| compound | symmetry | theory | calculated energy gap [eV] |
|---|---|---|---|
| RbSbF6 | Fm-3m | hybrid DFT (HSE06) | 7.9 |